Simulation summary

1. InSbSe in Pm, No. 6, ultrathin sheet, 2-layer slab: r2SCAN+rVV10 electron effective mass 0.26 m_0